Simulation summary

| formula | space group | method | remark | ΔE_mix vs. Fm-3m Ru and Fm-3m Rh [meV atom⁻¹] |
|---|---|---|---|---|
| Ru3Rh | Pm-3m | DFT (PBEsol) | doubtful | -10.87 |